Task: estimate the MACE-MPA-0 (machine-learned potential) result for NbFe₂In in Fm3̄m.
Answer: lowest ω_opt(Γ) (< 0 if imaginary) 163.6 1/cm